Calculations on the N(B)–O(N) complex in h-BN (P63/mmc) (at the measured lattice, charge -1, Cs symmetry, atom: the defect's N, with 2 N as neighbours) with DFT (r2SCAN) yield a N–N–N angle of 110 degrees.